DFT-r2SCAN predicts that the substitutional Mn-Ti pair (both on Al sites) in Al in Fm-3m, No. 225 (separated by 2.89 Å in a supercell with 108 lattice sites, nominal site-to-site distance 2.82 Å, 4 host atoms adjacent to both, local moments oppositely aligned) has a d_min(Ti-Al) of 2.78 angstrom and a distance of the titanium atom from its nominal lattice position of 0.02 angstrom.